DFT results

Task: estimate the rev-vdW-DF2 result for an adatom of Nb on free-standing monolayer 2H-WSe2 (remark: the same atoms are lower as another defect; not checked against measurements).
Answer: E_f(q = 0), μ_Nb = μ(bcc Nb) 5.33 eV

Q: What does rev-vdW-DF2 give for OH on Te's site in free-standing monolayer GaTe (remark: not checked against measurements)?
A: The formation energy when neutral (from O2 gas, H2 gas and solid Te) is -1.05 eV.

Q: What does r2SCAN+rVV10 give for Sc_Hf in free-standing monolayer 1T-HfS2 (remark: depends on the cell's size; not checked against measurements)?
A: The formation energy when neutral (from hcp Sc and hcp Hf) is 0.70 eV.

Q: What does r2SCAN+rVV10 give for Cs adatom on a freestanding 2H-MoS2 monolayer (remark: depends on the cell's size; not checked against measurements)?
A: The E_f(q = 0), μ_Cs = μ(bcc Cs) is -1.54 eV.

Q: What does hybrid DFT (HSE06) give for monolayer puckered SnS (free-standing) containing Se_S (remark: not checked against measurements)?
A: The neutral formation energy referenced to solid Se and α-S is 0.06 eV.

Task: estimate the hybrid DFT (HSE06) result for substitutional Te on the S site of freestanding single-layer Janus MoSSe (2H phase) (remark: not checked against measurements).
Answer: neutral formation energy referenced to solid Te and α-S 0.88 eV

Task: estimate the rev-vdW-DF2 result for Cl on an outer site of S in free-standing monolayer TiS3 (remark: a carrier spreads over the cell; not checked against measurements).
Answer: neutral-defect formation energy versus Cl2(g) and α-S 0.00 eV

Task: estimate the hybrid DFT (HSE06) result for Nb_Sn in free-standing monolayer 1T-SnS2 (remark: a lower bound, as the guest's own compounds aren't counted; not checked against measurements).
Answer: neutral dopant formation energy in Sn-rich conditions with bcc Nb as the dopant reference -1.33 eV and neutral dopant formation energy in S-rich conditions with bcc Nb as the dopant reference -2.69 eV

Q: What does r2SCAN+rVV10 give for Ni on Pt's site beside a vacancy of Se in free-standing monolayer 1T-PtSe2 (remark: depends on the cell's size; a lower bound, as the guest's own compounds aren't counted; not checked against measurements)?
A: The E^f(q = 0) at the Pt-rich limit, Ni chemical potential set by bulk fcc Ni is 1.79 eV and the E^f(q = 0) at the Se-rich limit, Ni chemical potential set by bulk fcc Ni is 1.25 eV.

Q: What does r2SCAN+rVV10 give for Sc adatom on a freestanding 2H-MoTe2 monolayer (remark: the same atoms are lower as another defect; not checked against measurements)?
A: The formation energy of the neutral defect relative to hcp Sc is 2.29 eV.

Task: estimate the r2SCAN+rVV10 result for an adatom of Ge on free-standing monolayer h-BN (remark: not checked against measurements).
Answer: formation energy when neutral (from diamond-structure Ge) 3.39 eV

Q: What does hybrid DFT (HSE06) give for Ga on In's site beside a vacancy of Se in free-standing monolayer InSe (remark: not checked against measurements)?
A: The formation energy when neutral (from solid Ga, solid In and solid Se) is 2.66 eV.

Q: What does rev-vdW-DF2 give for substitutional defect Ru_Se in an unsupported 2H-MoSe2 sheet one monolayer thick (remark: not checked against measurements)?
A: The neutral formation energy relative to hcp ruthenium and solid selenium is 4.73 eV.

Task: estimate the hybrid DFT (HSE06) result for OH on Te's site in free-standing monolayer 2H-WTe2 (remark: the same atoms are lower as another defect; a lower bound, as the guest's own compounds aren't counted; not checked against measurements).
Answer: E_f(q=0) under W-rich conditions with O and H from O2 and H2 gas, respectively -1.16 eV and E_f(q=0) under Te-rich conditions with O and H from O2 and H2 gas, respectively -0.97 eV

Task: estimate the r2SCAN+rVV10 result for an adatom of Au on free-standing monolayer BiOCl (remark: depends on the cell's size; the same atoms are lower as another defect; not checked against measurements).
Answer: neutral defect formation energy referenced to fcc Au 2.99 eV

Q: What does hybrid DFT (HSE06) give for an adatom of N on free-standing monolayer 1T-PtS2 (remark: the same atoms are lower as another defect; a hybrid suits the metal reservoir poorly; not checked against measurements)?
A: The neutral-state formation energy with gaseous N2 as the reference phase is 2.90 eV.